Calculated properties

compound & symmetry & system & method & result \\
\hline
hexagonal ordered BiIn0.5Ga0.5O3 & P-6m2 & 6 GPa & HSE06@PBE & computed band-gap energy 2.27 eV \\
monoclinic Al3 O6 Y1 & C2/m & - & r2SCAN meta-GGA & shortest bond length from Y to its first coordination sphere 2.222 Å; distance from yttrium to the furthest atom in its first coordination sphere 2.355 Å \\
monoclinic O3 Pb2 & P2_1/c & - & DFT (PBE) & directionally averaged hole effective mass (harmonic mean) 2.551 m_e \\
Sn5ZnO6 & P4mm & - & DFT-LDA & formation energy per atom -1.34 eV/atom \\